{"compound": "aqueous conversion of [Zn(OH)3(H2O)]⁻ (distorted tetrahedral, singlet) to [Zn(OH)3]⁻ (trigonal planar, singlet)", "system": "equation balanced using liquid H2O", "method": "PBE0-D3(BJ)/SMD//B3LYP-D4 with no outer waters", "remark": "not checked against measurements", "standard Gibbs energy change (ΔG°, 25 °C) [kJ/mol]": 2.5}
{"compound": "aqueous conversion of [Ag(NH2OH)(H2O)3]⁺ (roughly seesaw, singlet, ligand bound by 1 amine N, protonated at O on N) to [Ag(NH2OH)(H2O)]⁺ (linear, singlet, ligand bound by 1 amine N, protonated at O on N)", "system": "balanced by liquid water; ligand, in any protonation state: hydroxylamine", "method": "LC-ωPBE-D3(BJ)/SMD//B3LYP-D4 with no outer waters", "remark": "not checked against measurements", "standard Gibbs energy change (ΔG°, 25 °C) [kJ/mol]": -9.5}
{"compound": "aqueous conversion of [Cu(CO3)(H2O)4] (distorted octahedral, doublet, ligand bound by 2 O) to [Cu(CO3)(H2O)3] (square pyramidal, doublet, ligand bound by 2 O)", "system": "balanced by liquid water; ligand, in any protonation state: carbonate", "method": "r2SCAN-D4/SMD//B3LYP-D4 with no outer waters", "remark": "not checked against measurements", "standard Gibbs energy change (ΔG°, 25 °C) [kJ/mol]": -7.1}
{"compound": "aqueous conversion of [Ta(C2H3O2)2(OH)3] (distorted pentagonal bipyramidal, singlet, ligand bound by 4 carboxyl O) to [Ta(C2H3O2)(C2H4O2)(OH)4] (octahedral, singlet, ligand bound by 2 carboxyl O, protonated at carboxyl O)", "system": "balanced by liquid water; ligand, in any protonation state: acetate", "method": "r2SCAN-D4/SMD//B3LYP-D4 with no outer waters", "remark": "not checked against measurements", "standard Gibbs energy change (ΔG°, 25 °C) [kJ/mol]": 11.8}